Simulation summary

[r2SCAN with HSE06 band edges] 4H-SiC(0001̄) with a CoSi₂ overlayer (remark: this method failed its lab check): n-type SBH = 1.45 eV, p-type SBH = 1.68 eV; vs observed: CoSi2 on SiC: Schottky barrier for electrons = 1.05 eV (n-type, lightly doped), Schottky barrier for holes = 1.9 eV (p-type, lightly doped)
[r2SCAN+rVV10 with HSE06 band edges] monolayer MoSi2N4 on Cu(100) (remark: this method failed a lab check: a barrier's change between two contacts, against spectra): n-type SBH = 0.118 eV, p-type SBH = 2.259 eV
[r2SCAN with HSE06 band edges] ZnO(0001̄) with a WB₂ overlayer (remark: this method failed its lab check): n-type SBH = -0.15 eV, p-type SBH = 2.65 eV
[r2SCAN+rVV10 with HSE06 band edges] P63/m Ti3Se4(10-10) on Cmc21 Si2N2O(110) (remark: this method failed a lab check: a barrier's change between two metals on one substrate): n-type SBH = 3.81 eV, p-type SBH = 2.84 eV